Calculated properties

## hexagonal LaCu2(10-10)/tetragonal AgYTe2(100), fit 4
r2SCAN+rVV10 with HSE06 band edges results
remark: this method failed a lab check: a barrier's change between two metals on one substrate
n-type SBH: 0.816 eV
p-type SBH: 0.621 eV

## Hf3SnO8 (P1)
r2SCAN results
modulus of rigidity (G): 91 GPa
E: 239 GPa

## ScSe3 (Cmcm)
r2SCAN results
crystal density: 5.40 g/cm3
formation energy with respect to competing phases: 116 meV/atom
atomisation energy per atom: 4.02 eV per atom
N(EF): 0.16 per eV per atom

## 2H-AgAlO2(10-10) on cubic BaSnO3(100), fit 2
r2SCAN+rVV10 results
work of separation: 0.993 J/m^2
minimum distance across the interface d_min: 2.03 Å
interface dipole potential: 0.494 eV